Calculated properties

According to G₀W₀@r2SCAN + r2SCAN relaxation energies, the Pb<sub>Be</sub> defect in wurtzite BeO (remark: spin-orbit coupling matters here, and is left out; an unsure finite-size correction; the host's gap may be too narrow; not converged with the cell's size; not checked against measurements) has a (2+/1+) defect level above the top of the valence band of 3.62 eV.
According to hybrid DFT (HSE06), the (P<sub>Si</sub>–P<sub>Si</sub>) defect complex in hafnon (HfSiO<sub>4</sub>) (in its lowest form at each charge) (remark: the pair may not be bound; not checked against measurements) has a (2+/0) defect level above the top of the valence band of 5.48 eV, a linear pressure coefficient of ε(+2/0) − E<sub>VBM</sub> of 18 meV/GPa and a pressure dependence of the (+2/0) level depth below E<sub>C</sub>, d(E<sub>C</sub> − E<sub>T</sub>)/dP of 7 meV/GPa.
At the G₀W₀@r2SCAN + r2SCAN+rVV10 relaxation energies level, Au on Mo's site in alpha-MoO3 [Pnma] (remark: spin-orbit coupling matters here, and is left out; less sure for a partly filled d or f shell; a charge may not be stable; an unsure finite-size correction; the carriers may be the host's own; the host's gap is unsure; not converged with the cell's size; not checked against measurements) shows a (4-/5-) defect level above the top of the valence band of 3.24 eV.
At the hybrid DFT (HSE06) level, the Er<sub>Ce</sub> defect in ceria (CeO<sub>2</sub>) (remark: r2SCAN misplaces the host's 4f levels; the host's gap may be too narrow; not checked against measurements) shows a (3+/2+) defect level above the top of the valence band of 0.39 eV, a (3+/2+) defect level below the bottom of the conduction band of 3.24 eV, a (2+/1+) defect level above the top of the valence band of 1.05 eV, a (2+/1+) defect level below the bottom of the conduction band of 2.58 eV, a (1+/1-) defect level above the top of the valence band of 1.16 eV and a (1+/1-) defect level below the bottom of the conduction band of 2.46 eV.
According to hybrid DFT (HSE06), the B<sub>N</sub> defect in Ta<sub>3</sub>N<sub>5</sub> (tantalum nitride) [Cmcm] (on the 4c site with 4 Ta neighbours at a mean 2.14 Å) has a (4+/2+) defect level above the top of the valence band of 1.96 eV and a (4+/2+) defect level below the bottom of the conduction band of 0.31 eV.
At the DD-r2SCAN level, the (P<sub>Te</sub>–V<sub>Zn</sub>) defect complex in ZnTe (zinc telluride) (in its lowest form at each charge) (remark: the pair may not be bound; not checked against measurements) shows a (2-/3-) defect level above the top of the valence band of 1.79 eV, a linear pressure coefficient of ε(-2/-3) − E<sub>VBM</sub> of -26 meV/GPa and a pressure dependence of the (-2/-3) level depth below E<sub>C</sub>, d(E<sub>C</sub> − E<sub>T</sub>)/dP of 132 meV/GPa.
At the dielectric-dependent range-separated hybrid r2SCAN level, free-standing 1T-ZrSe<sub>2</sub> monolayer with Si at the Se site (remark: a shallow level, mostly set by the cell's size; depends on the cell's size; a charge is only barely stable; such values missed their lab check) shows a (2+/1+) defect level above the top of the valence band of 1.06 eV, a (2+/1+) defect level below the bottom of the conduction band of 0.76 eV and an ε(+2/+1) − E<sub>vac</sub> of -5.44 eV.
According to hybrid DFT (HSE06), the La<sub>Al</sub> defect in sapphire (Al<sub>2</sub>O<sub>3</sub>) (in its lowest form at each charge) (remark: not checked against measurements) has a (2+/1+) defect level above the top of the valence band of 0.36 eV, a linear pressure coefficient of ε(+2/+1) − E<sub>VBM</sub> of -10 meV/GPa and a pressure dependence of the (+2/+1) level depth below E<sub>C</sub>, d(E<sub>C</sub> − E<sub>T</sub>)/dP of 61 meV/GPa.
At the HSE06 on r2SCAN geometries level, an added Ag atom in a-Ta<sub>2</sub>O<sub>5</sub> (mean over cells' lowest sites) (remark: not checked against measurements; a learned potential made the glass; charge or spin leaves the guest in some cells; a charge between them is left out, as it didn't stay on the guest) shows a (1+/1-) defect level above the top of the valence band of 4.35 eV.
At the HISS level, W on Hf's site next to interstitial H in HfZrO4 [Pc] (net spin 1 μB at charge 0 and 2 μB at charge -1, in a metastable form at charge -1) (remark: this method missed its lab check) shows a (0/1-) defect level above the top of the valence band of 4.84 eV and a (0/1-) defect level below the bottom of the conduction band of 1.66 eV.
According to hybrid DFT (HSE06), the (Au<sub>Si</sub>–Ga<sub>Si</sub>) defect complex in Si (in its lowest form at each charge) (remark: the spin is unsure) has a (0/1-) defect level above the top of the valence band of 0.67 eV, a linear pressure coefficient of ε(0/-1) − E<sub>VBM</sub> of -4 meV/GPa and a pressure dependence of the (0/-1) level depth below E<sub>C</sub>, d(E<sub>C</sub> − E<sub>T</sub>)/dP of -14 meV/GPa.
At the hybrid DFT (HSE06) level, Zr on B's site in free-standing monolayer h-BN (remark: such values missed their lab check) shows a (1+/0) defect level above the top of the valence band of 2.07 eV and an ε(+1/0) − E<sub>vac</sub> of -4.50 eV.
According to HISS, the (N<sub>O</sub>–V<sub>O</sub>) defect complex in bixbyite In<sub>2</sub>O<sub>3</sub> [Ia-3] (net spin 1 μB at charge +2 and 0 μB at charge +1, in a metastable form at charge +1) (remark: one charge is never the lowest (negative U); this method missed its lab check) has a (2+/1+) defect level above the top of the valence band of 1.86 eV and a (2+/1+) defect level below the bottom of the conduction band of 1.69 eV.
At the r2SCAN with HSE06 band edges level, the Ta<sub>i</sub> defect in ordered Mg<sub>0.25</sub>Zn<sub>0.75</sub>Se [P-43m] (an ordered alloy) (remark: a lower state may be missing; spin-orbit coupling matters here, and is left out; less sure for a partly filled d or f shell; the host's gap may be too narrow) shows a (2+/1+) defect level above the top of the valence band of 1.96 eV, a (2+/1+) defect level below the bottom of the conduction band of 0.68 eV, a (1+/1-) defect level above the top of the valence band of 2.48 eV and a (1+/1-) defect level below the bottom of the conduction band of 0.15 eV.
According to r2SCAN with HSE06 band edges, interstitial Mo in rhombohedral BaTiO3 [R3m] (remark: a lower state may be missing; less sure for a partly filled d or f shell; an unsure finite-size correction; a charge may not be stable; the host's gap is unsure; the guest may have taken a host atom's site) has a (4+/3+) defect level above the top of the valence band of 2.66 eV and a (4+/3+) defect level below the bottom of the conduction band of 1.29 eV.
According to hybrid DFT (HSE06), the H<sub>As</sub> defect in ordered AlSb<sub>0.5</sub>As<sub>0.5</sub> [P-4m2] (an ordered alloy) (remark: spin-orbit coupling matters here, and is left out; a lower state may be missing) has a (2+/0) defect level above the top of the valence band of 0.41 eV and a (2+/0) defect level below the bottom of the conduction band of 0.93 eV.